## Cu₂O (Pn-3m), N_O-V_O, charge -1, atom: Cu with 1 O at 1.95 Å and 3 Cu at 2.44 Å, 1.4 Å from the defect
DFT-r2SCAN results
remark: the vacancy's electrons may be shared out unevenly
Cu Bader charge q (ground state): 0.22 e
change in Cu Bader charge relative to the perfect crystal: -0.33 e